DFT results

a-InGaZnO4 model prepared by cooling at 270 K/ps, Ga atom (with a share of the trapped electrons; neighbours O at 1.86, 1.93 and 1.97 Å; nearest metal In at 2.60 Å; 2.41 Å from the defect) at an O vacancy holding one H (charge -1; as H on metal; the missing O was bonded to 1 In, 1 Ga and 2 Zn; nearest metals Ga at 1.9 Å, Zn at 2.1 Å, In at 2.3 Å, Ga at 2.4 Å and Zn at 2.5 Å)
functional: HSE06 on r²SCAN geometries
remark: such values missed their lab check; a learned potential made the glass; metals trap two of the electrons, and in HSE06 such forms are almost never as stable as charge +1
⁷¹Ga C_Q: -19.8 MHz
quadrupolar asymmetry parameter ηQ: 0.63